Simulation summary

With PET-MAD-S 1.6 (machine-learned potential), we obtain for a neutral Mo-site vacancy (next to 2 Mo, 5 Se and 1 Te) in monoclinic ordered MoSe1.5Te0.5 (No. 6) (pure-element reservoirs, 24-atom supercell) (remark: doubtful: it includes the strain energy of another functional's geometry) a formation enthalpy of 3.18 eV.

Calculations on a neutral Se vacancy (site 3 of 4) in W2CrSe4Te2 (P3m1) (36-atom cell, from the pure elements) with mBEEF (remark: doubtful: it includes the strain energy of another functional's geometry) yield a formation enthalpy of 2.30 eV.

With MACE-MPA-0 (machine-learned potential), we obtain for a neutral Al antisite on the Si site in orthorhombic Ca4Al3Si (No. 25) (pure-element reservoirs, 32-atom supercell) a formation enthalpy of 0.79 eV.

With TM, we obtain for a neutral B interstitial in monoclinic SrZnB2O5 (No. 5) (pure-element reservoirs, 27-atom supercell) (remark: doubtful: it includes the strain energy of another functional's geometry) a formation enthalpy of 3.17 eV.

Calculations on a neutral Ca vacancy (site 2 of 2) in CaPtAs (P-6m2) (36-atom cell, from the pure elements) with r²SCAN+SOC (remark: doubtful: it includes the strain energy of another functional's geometry) yield a formation enthalpy of 4.19 eV.

Calculations on a neutral C-site vacancy in tetragonal Ti5CN4 (No. 139) (pure-element reservoirs, 50-atom supercell) with HSE06 (remark: doubtful: it includes the strain energy of another functional's geometry) yield a formation enthalpy of 0.99 eV.

With MACE-MPA-0 (machine-learned potential), we obtain for a neutral Ti-site vacancy (next to 2 C and 4 N) in triclinic CrTiCN (No. 2) (pure-element reservoirs, 32-atom supercell) (remark: doubtful) a formation enthalpy of 4.41 eV.

Calculations on a neutral Ag-site vacancy in tetragonal AgCuPS4 (No. 82) (pure-element reservoirs, 35-atom supercell) with PBEsol yield a formation enthalpy of 1.04 eV.

Calculations on a neutral Se antisite on the Te site (site 1 of 3) in triclinic Hg6SSe2Te3 (No. 1) (pure-element reservoirs, 36-atom supercell) with HSE06 (remark: doubtful: it includes the strain energy of another functional's geometry) yield a formation enthalpy of -0.19 eV.

With PBEsol, we obtain for neutral B in an interstitial position in cubic ordered Mg0.5Zn0.5Ni2 (No. 216) (pure-element reservoirs, 24-atom supercell) a formation enthalpy of 0.75 eV.

Calculations on a neutral Se vacancy in MgCdSeTe (Cc) (32-atom cell, from the pure elements) with MS-B86bl (remark: doubtful: it includes the strain energy of another functional's geometry) yield a formation enthalpy of 3.15 eV.

Calculations on a neutral S-site vacancy (next to 1 Mn) in monoclinic MnTe2S6 (No. 12) (pure-element reservoirs, 27-atom supercell) with LDA (remark: doubtful: it includes the strain energy of another functional's geometry) yield a formation enthalpy of 1.25 eV.

Calculations on a neutral Ga antisite on the Hf site in cubic HfMn4Ga (No. 216) (pure-element reservoirs, 24-atom supercell) with r2SCAN (remark: doubtful: the cell may not be fully relaxed) yield a formation enthalpy of 1.42 eV.

With rVV10, we obtain for a neutral S antisite on the Mo site in monoclinic WMo2S6 (No. 8) (pure-element reservoirs, 36-atom supercell) a formation enthalpy of 5.63 eV.

With LDA, we obtain for a neutral As antisite on the P site (site 3 of 6) in triclinic In4Al3P6As (No. 1) (pure-element reservoirs, 28-atom supercell) (remark: doubtful: it includes the strain energy of another functional's geometry) a formation enthalpy of 0.07 eV.

With HSE06, we obtain for a neutral Se interstitial in MgIn2Se4 (Fd-3m) (28-atom cell, from the pure elements) (remark: doubtful: it includes the strain energy of another functional's geometry) a formation enthalpy of 1.54 eV.